Simulation summary

crystal & symmetry & system & method & remark & result \\
\hline
anatase O2Ti & I41/amd, No. 141 & vacancy on the Ti sublattice, net spin 1 μB at charge -1 and 0 μB at charge -2, in a metastable form at charge -2 & HISS + one-dimensional multiphonon theory with HSE06 coupling & one charge is never the lowest (negative U); such values missed their lab check badly, and real capture can be far faster & direct multiphonon capture cross-section at 300 K (electron capture at charge -1) 2e-16 cm² \\
3C-CSi & F-43m, No. 216 & substitutional Zn on the Si site, net spin 2 μB at charge 0 and 1 μB at charge -1 & DD-r2SCAN + one-dimensional multiphonon theory with HSE06 coupling & the carrier changes its orbital on the way; from an extrapolated curve; such values missed their lab check badly, and real capture can be far faster & direct multiphonon capture cross-section at 300 K (electron capture at charge 0) 2.6e-22 cm² \\